{"formula": "SiCl2 adsorbed on α-cristobalite SiO2(101) with 4.9 single silanols per nm²", "case": "coverage 0.61 per nm², intact", "xc": "rev-vdW-DF2//r2SCAN+rVV10", "remark": "the same calculation in r2SCAN+rVV10 missed its lab check; at best metastable, as a reacted form is lower in r2SCAN+rVV10", "adsorption energy (negative if bound) [eV]": -0.75}